Simulation summary

| Formula | Space group | System | Theory | Remark | Result |
|---|---|---|---|---|---|
| Ag2Zn4AlGaSe8 | Amm2 | - | r2SCAN | - | harmonic mean of the directional hole effective masses 0.351 m₀; energy of mixing ΔE_mix (reference states: AgZn2AlSe4 and AgZn2GaSe4, both in space group I-42m) 0.074 meV/atom |
| Ba6TiO8 (barium titanium oxide) | Fm-3m | - | PBEsol | doubtful: two programs disagree under PBEsol | harmonic mean of the directional hole effective masses 0.985 m₀ |
| MgZn2Hg2S3Se2 | C2 | - | N12 | - | harmonic mean of the directional hole effective masses 0.298 m₀ |
| SnSi5N8 | Pm | - | HSE06 | - | harmonic mean of the directional hole effective masses 1.136 m₀; energy of mixing ΔE_mix (reference states: Si3N4 and Sn3N4, both in space group P63/m) 98.73 meV/atom |
| Ga2BN2As | Imm2 | - | vdW-DF-cx | doubtful | harmonic mean of the directional hole effective masses 0.243 m₀ |
| Rb2LiAs | Cmcm | - | r2SCAN | doubtful | harmonic mean of the directional hole effective masses 3.012 m₀ |
| CdSnO3 (cadmium metastannate) | R3c | - | PBEsol | - | harmonic mean of the directional hole effective masses 2.068 m₀; shear modulus (VRH average) 72.12 GPa; E_VRH 188.7 GPa; second-order elastic constant C11 297.4 GPa; second-order elastic constant C12 144.5 GPa |
| PbN3Br | Pnma | - | r2SCAN | - | harmonic mean of the directional hole effective masses 0.774 m₀ |
| Mg2Cd3S3Se2 | R3m | - | PBEsol+D3 | - | harmonic mean of the directional hole effective masses 0.358 m₀ |
| Ba2SrAl2As4 (barium strontium aluminum arsenide) | C2/m | - | r2SCAN+D3(BJ) | - | harmonic mean of the directional hole effective masses 0.594 m₀ |
| BaLaNO | R3m | - | TM | - | harmonic mean of the directional hole effective masses 1.185 m₀ |
| Al2GaB3N6 | P31m | - | PBEsol | - | harmonic mean of the directional hole effective masses 0.839 m₀; shear modulus (VRH average) 142.0 GPa; E_VRH 358.3 GPa; highest zone-center phonon frequency of the computed cell 1030 cm^-1; energy of mixing ΔE_mix (reference states: AlBN2 and GaBN2, both in space group P3m1) -1.647 meV/atom; Voigt-Reuss-Hill Poisson ratio ν_VRH 0.262 |
| Cs4Pb2Cl4I3Br | Amm2 | - | optB88-vdW | - | harmonic mean of the directional hole effective masses 0.490 m₀; energy of mixing ΔE_mix (reference states: Cs2PbCl2Br2 and Cs2PbCl2I2, both in space group I4/mmm) 2.586 meV/atom |
| Sr4MgZnAs4 (strontium magnesium zinc arsenide) | Cm | - | PBEsol | - | harmonic mean of the directional hole effective masses 0.278 m₀ |
| Cs4Se2TeS3 | P1 | - | PBEsol | - | harmonic mean of the directional hole effective masses 1.679 m₀; energy of mixing ΔE_mix (reference states: Cs2SeS2 and Cs2SeTe2, both in space group Cmc21) 13.66 meV/atom |
| Ni6ZnCdO14 (nickel zinc cadmium oxide) | R3 | - | GAM | doubtful | harmonic mean of the directional hole effective masses 7.492 m₀ |
| HfZr3Cl8 | Cm | - | optB88-vdW | doubtful | harmonic mean of the directional hole effective masses 0.675 m₀ |
| YGe2NbO6 | Amm2 | - | r2SCAN | - | harmonic mean of the directional hole effective masses 1.014 m₀ |
| Rh4P4Se3S | R3 | - | BEEF-vdW | - | harmonic mean of the directional hole effective masses 0.395 m₀; median of the energy distribution of optical transitions 2.870 eV; energy of mixing ΔE_mix (reference states: RhPSe and RhPS, both in space group P213) 10.33 meV/atom |
| Mo2Se3Te | C2/m | 2D sheet, 2 ML | r2SCAN+D3(BJ) | - | harmonic mean of the directional hole effective masses 1.115 m₀ |
| Al5In2GaSb4As4 | P1 | - | r2SCAN | - | harmonic mean of the directional hole effective masses 0.234 m₀; energy of mixing ΔE_mix (reference states: Al5Ga3Sb4As4 and Al5In3Sb4As4, both in space group Cm) 3.627 meV/atom |
| InGa3TeSe3 | Cm | sheet, 1 layer | r2SCAN+D4 | - | harmonic mean of the directional hole effective masses 0.245 m₀ |
| SrSn2Te3 (strontium tin telluride) | Immm | - | PBEsol | - | harmonic mean of the directional hole effective masses 0.124 m₀; shear modulus (VRH average) 22.26 GPa; E_VRH 56.84 GPa; Voigt-Reuss-Hill Poisson ratio ν_VRH 0.277; longitudinal sound velocity vl (polycrystalline) 3.489 km/s |
| La3LuO6 (lanthanum lutetium oxide) | Cm | - | PBEsol+D3(BJ) | doubtful | harmonic mean of the directional hole effective masses 2.437 m₀ |